hexagonal HfNiP (P-6m2) by GGA-PBEsol → density of electronic states g(E) within roughly 0.2 eV on either side of the Fermi level 0.551 states/eV per atom, mean Fermi speed 4.303 10⁵ m/s, Drude plasma energy ħω_p averaged over directions 4.696 eV, intraband plasma energy for polarisation parallel to the basal plane 4.538 eV, ωp ∥ c 4.997 eV, (ρλ)_avg over directions 10.72 10⁻¹⁶ Ω m²
rhombohedral Pt2NiCuAl2 (R3m), sheared by +6.75% between the [1-100] and [11-20] axes by HSE → density of electronic states g(E) within roughly 0.2 eV on either side of the Fermi level 0.307 states/eV per atom, E(ε) − E(0) 1.388 meV/atom, shear stress 0.382 GPa